Simulation summary

[PBEsol] orthorhombic ordered Ga0.25Al0.75P0.75Sb0.25 (Amm2, orthorhombic): min. optical phonon freq. at Γ (imag. as negative) = 48.84 cm⁻¹
[LDA] CoPtSi4 (P4/mmm): min. optical phonon freq. at Γ (imag. as negative) = 134.2 cm⁻¹